Computed values

At the rev-vdW-DF2 level, CH3CH(OH)CH2NCH2 adsorption on Ni-terminated δ-Ni2Si(100), axes ordered b < a < c shows a shortest N–Ni bond length between adsorbate and surface of 1.93 Å, a shortest O–Ni bond length between adsorbate and surface of 2.10 Å, a maximum C–N bond distance in the adsorbate of 1.48 Å, a largest C-C bond length inside the adsorbate of 1.53 Å and an intramolecular C–O bond length of the adsorbed species of 1.45 Å. At the rev-vdW-DF2 level, CH3N(CH3)CH2CHN(CH3)CH3 adsorbed on Ni(111) shows a shortest N–Ni bond length between adsorbate and surface of 2.03 Å, a shortest C–Ni bond length between adsorbate and surface of 1.97 Å, a maximum C–N bond distance in the adsorbate of 1.50 Å and an intra-adsorbate C–C bond length of 1.52 Å.